Compound  Space group  Method  Mean distance d_avg of the 6 nearest atoms from the Os site [angstrom]
Sr2OsZnO6  C2/m  r²SCAN  1.930
osmium selenide OsSe₄  C2/m, no. 12  r²SCAN  2.486